Simulation summary

bare TiN(100) versus amorphous SiO2 with 4.1 OH per nm², initial uptake of (2,4-dimethylpentadienyl)(ethylcyclopentadienyl)ruthenium after the inhibitor acetylacetone (enol) (100 Pa; a full layer wherever it stays), precursor at 10 Pa by transition-state theory on r2SCAN+rVV10 (no better than guessing on published processes) (remark: this method missed its lab check on sticking probabilities; first steps on ideal surfaces, not a film's selectivity; one patch of a glass that a learned potential made; the slab has a lower form; this approach missed its lab check on selectivity; uptake on SiO2 is rough; uptake on TiN(100) is rough) → log10 of the uptake rate on TiN(100) over that on SiO2 (250 °C) -44.0, log10 of the uptake rate on TiN(100) over that on SiO2 (350 °C) -37.9